DFT results

According to ωB97M-V//ωB97X-D3(BJ), the gas-phase dissociation AlMe3(CO)⁺ → AlMe2(CO) + CH3⁺ (remark: not checked against measurements) has a 0 K dissociation energy of 4.25 eV. According to ωB97M-V//ωB97X-D3(BJ), the gas-phase dissociation GeH2(iPr)⁺ → GeH(iPr) + H⁺ (remark: not checked against measurements) has a 0 K dissociation energy of 8.78 eV. According to ωB97M-V//ωB97X-D3(BJ), the gas-phase dissociation GeCl2(NEtMe)⁺ → GeCl2 + NEtMe⁺ (rearranged) (remark: not checked against measurements; the ion is at best metastable) has a 0 K dissociation energy of -0.98 eV. According to ωB97M-V//ωB97X-D3(BJ), the gas-phase reaction GeCl₂I⁻ → GeCl₂ + I⁻ (remark: not checked against measurements) has a 0 K dissociation energy of 1.57 eV. At the ωB97M-V//ωB97X-D3(BJ) level, the gas-phase dissociation dmap⁺ (rearranged) → CH2NMe2 + MeCHO⁺ (parent molecule: 1-dimethylamino-2-propoxyl radical) (remark: not checked against measurements) shows a 0 K dissociation energy of 5.27 eV. At the ωB97M-V//ωB97X-D3(BJ) level, the unimolecular decomposition Mg(SiH₃)Cl⁻ → SiH₃ + MgCl⁻ in vacuum (remark: not checked against measurements) shows a 0 K dissociation energy of 1.75 eV. At the ωB97M-V//ωB97X-D3(BJ) level, gas-phase decomposition of the TaCl₄(NC₄H₈)⁻ anion to NC₄H₈⁻ and neutral TaCl₄ (ligand: pyrrolidino) (remark: not checked against measurements) shows a 0 K dissociation energy of 4.83 eV. At the ωB97M-V//ωB97X-D3(BJ) level, the gas-phase reaction GaHCl₂⁻ → GaHCl + Cl⁻ (remark: not checked against measurements) shows a 0 K dissociation energy of 2.01 eV. According to ωB97M-V//ωB97X-D3(BJ), the gas-phase dissociation In(EtCp)Me2⁻ (rearranged) → In(EtCp)Me⁻ (rearranged) + CH3 (remark: not checked against measurements) has a 0 K dissociation energy of 1.27 eV. According to ωB97M-V//ωB97X-D3(BJ), the gas-phase dissociation Ge(OH)(OtBu)⁺ → Ge(OH)⁺ + OtBu (remark: not checked against measurements) has a 0 K dissociation energy of 1.76 eV. At the ωB97M-V//ωB97X-D3(BJ) level, the gas-phase dissociation AlMe2F⁻ → AlMe2⁻ + F (remark: not checked against measurements; the ion is at best metastable) shows a 0 K dissociation energy of 6.01 eV. At the ωB97M-V//ωB97X-D3(BJ) level, the gas-phase dissociation MoCl5(OMe2)⁻ → MoCl4(OMe2)⁻ + Cl (remark: not checked against measurements; far from the other functionals) shows a 0 K dissociation energy of 2.93 eV. According to ωB97M-V//ωB97X-D3(BJ), the removal of one neutral fluorine atom from a free, rearranged NbF₅(OH₂)⁺ ion to leave NbF₄(OH₂)⁺ (remark: not checked against measurements) has a 0 K dissociation energy of 0.97 eV. According to ωB97M-V//ωB97X-D3(BJ), the gas-phase dissociation Ga(OAc)⁺ → Ga + OAc⁺ (rearranged) (remark: not checked against measurements) has a 0 K dissociation energy of 3.38 eV. At the ωB97M-V//ωB97X-D3(BJ) level, the gas-phase dissociation Ru(CO)3(thf)⁻ → Ru(CO)3⁻ + THF (thf: tetrahydrofuran) (remark: not checked against measurements) shows a 0 K dissociation energy of 0.28 eV. According to ωB97M-V//ωB97X-D3(BJ), the unimolecular decomposition W(CO)₂(NO)⁻ → NO + W(CO)₂⁻ in vacuum (remark: not checked against measurements; a ground state's spin is unsure; spin-contaminated) has a 0 K dissociation energy of 3.22 eV.